Calculated properties

r2SCAN on r2SCAN+rVV10 geometries predicts that a free-standing (110) film of 6 cation layers cut from rutile (P42/mnm) GeO2 (2×1 cell, bare, doped with 1 Si for Ge per 36 Å² cell, dopants in the middle layers) (remark: not checked against measurements) has a solution energy (taking up α-cristobalite and giving off rutile GeO2) of 0.690 eV per Si and a magnitude of the change on doping in the vacuum-level step of 0.05 eV.